Simulation summary

At the r²SCAN level, an O vacancy (charge +1; the missing O was bonded to 1 In and 2 Ga; nearest metals Ga at 2.1 Å, In at 2.1 Å, Ga at 2.6 Å, Ga at 2.9 Å and Ga at 3.4 Å) in amorphous oxide of In and Ga in the atomic ratio 1:5 (remark: not checked against measurements; a learned potential made the glass; it may ionize in a larger cell; this form is never the stable one in HSE06) shows a standard deviation of the whole ESR pattern from In, Ga and H hyperfine splittings of 292.8 mT, a standard deviation of the whole ESR pattern from In, Ga and H hyperfine splittings (without the nucleus that adds most) of 36.8 mT and a participation ratio of the spin (as a share of a cell of about 180 atoms) of 0.078.
At the r²SCAN level, an O vacancy (charge +1; the missing O was bonded to 2 Ga and 1 Zn; nearest metals Ga at 1.7 Å, Ga at 2.2 Å, Ga at 3.1 Å, Zn at 3.3 Å and Zn at 3.4 Å) in a-InGaZnO (In:Ga:Zn = 1:1:2) (remark: not checked against measurements; a learned potential made the glass; this form is never the stable one in HSE06) shows a standard deviation of the whole ESR pattern from In, Ga and H hyperfine splittings of 68.9 mT, a standard deviation of the whole ESR pattern from In, Ga and H hyperfine splittings (without the nucleus that adds most) of 33.2 mT and a participation ratio of the spin (as a share of a cell of about 160 atoms) of 0.048.